Computed values

- Bi1 Nb1 Zr6 in #38: vdW-DF2 enthalpy of formation 0.04 eV atom⁻¹
- zinc aluminate spinel, C_Zn, 1/8 substitution: hybrid DFT (HSE06) computed largest gap near E_F 4.156 eV, computed HOMO-LUMO energy gap ΔE_HL 4.156 eV
- Ca2 Mg1 Ni2 in #71, (100) face, film 8.3 angstroms in thickness: r2SCAN+rVV10 γ_surf 1.09 J/m²
- Cd1 Hg2 Se4 Sn1 in #121: hybrid DFT (HSE06) enthalpy of formation -0.35 eV atom⁻¹
- Ca2 O8 Ru3 in #12, Cu_i^{0}, 26 atoms per supercell: DFT-PBEsol (remark: doubtful: the cells may be in different spin or electronic states, so their differences needn't come from the stated change) net magnetic moment of the simulation cell (spin only) 0.899 Bohr magnetons
- Fe1 Ni2 S4 in #141: DFT-PBEsol DOS near E_F (about ±0.4 eV) 0.543 states/eV per atom
- nickel aluminum oxide (NiAl2O4) in #141, Si_O, 1/16 substitution: DFT (r2SCAN) (remark: doubtful: the run may have ended in a false, metastable or unconverged electronic or spin state) substitution energy 6.60 eV
- Mo1 Ta1 W2 in #225, (110) face, film 9.0 angstroms in thickness: SOGGA (remark: doubtful: it includes the strain energy of another functional's geometry) γ_surf 3.48 J/m²
- N1 Nb1 O3 Zr1 in #4: WC computed electronic band gap 2.47 eV
- Al4 B1 Ga3 N8 in #8, Sn_Ga (site 2 of 2), 1/12 substitution: hybrid DFT (HSE06) computed largest gap near E_F 2.705 eV, computed HOMO-LUMO energy gap ΔE_HL 0.810 eV, net magnetic moment of the simulation cell (spin only) 1 Bohr magnetons, maximum local spin moment 0.113 Bohr magnetons
- F6 Ga1 Ni1 in #148: vdW-DF2 DOS near E_F (about ±0.4 eV) 0.321 states/eV per atom, spin polarization ratio near the Fermi energy 97.67 %, maximum local spin moment 0.823 Bohr magnetons
- GaGe2Sb in I-42d: hybrid DFT (HSE06) (remark: doubtful) computed direct gap E_g,dir 0.298 eV
- Cu2 In1 O4 in #88, In_Cu^{0}, 28 atoms per supercell: hybrid DFT (HSE06) net magnetic moment of the simulation cell (spin only) 3.999 Bohr magnetons, maximum local spin moment 0.656 Bohr magnetons
- Nb1 Zr2 in #129, (001) face, film 11.3 angstroms in thickness: DFT-PBEsol computed electronic band gap 0.00 eV
- Au1 Ge1 Te4, (100) slab, with a thickness of about 10 Å, orientation given in the ordered crystal's own axes: HSEsol+SOC E_vac − E_F 5.01 eV
- Au1 In4 Ni1 in #123, (101) face, film 11.0 angstroms in thickness: HSE12 E_vac − E_F 3.97 eV
- Ir1 Sr1 Zn2 in #166, (11-20) face, film 8.6 angstroms in thickness: DFT (r2SCAN) average distance from each atom to its closest neighbor 2.651 angstrom, separation of the film's two opposite outermost atomic planes 6.684 angstrom, minimum distance between any two atoms 2.469 angstrom
- Cs2 Rb1 S2 Se2 Ta1 in #42: MACE-MPA-0 (machine-learned potential) highest phonon frequency at q = 0 for the cell used in the calculation 404.8 cm⁻¹, alloy formation enthalpy from the Fmm2 parent compounds Rb3TaS2Se2 and Cs3TaS2Se2 6.141 meV per atom
- Cu1 La4 O7 in #12: DFT (LDA) (remark: doubtful: it includes the strain energy of another functional's geometry) enthalpy of formation -3.32 eV atom⁻¹
- Ga4 Ni8 Sc2 Ta1 Zr1 in #44: DFT (r2SCAN) enthalpy of formation -0.55 eV atom⁻¹
- Pb1 Se2 Sn1 in #129, (100) face, film 8.5 angstroms in thickness: DFT-PBEsol computed direct gap E_g,dir 0.806 eV
- Cd5 Ru1 Zn1 in #71: r2SCAN+SOC DOS near E_F (about ±0.4 eV) 0.398 states/eV per atom
- H4 K2 Pt1 in #136, (100) face, film 5.6 angstroms in thickness: hybrid DFT (HSE06) separation of the film's two opposite outermost atomic planes 4.850 angstrom, minimum distance between any two atoms 1.641 angstrom
- H6 Li1 Na2 Rh1 in #225, V_Na^{0}, 40 atoms per supercell: hybrid DFT (HSE06) computed largest gap near E_F 3.272 eV, computed HOMO-LUMO energy gap ΔE_HL 0.000 eV, net magnetic moment of the simulation cell (spin only) 1 Bohr magnetons, maximum local spin moment 0.033 Bohr magnetons